First-principles data

## gadolinium ferroborate (GdFe3(BO3)4) [R32]
DFT (PBEsol) results
formation energy per atom: -2.1 eV atom⁻¹

## Zn2Mo3O8 [P63mc]
r2SCANh results
formation energy per atom: -2.0 eV atom⁻¹

## spinel mercury chromium selenide
DFT (PBEsol) results
formation energy per atom: -0.4 eV atom⁻¹

## H2Mg7O16Si4 [C2]
optB86b-vdW results
formation energy per atom: -2.8 eV atom⁻¹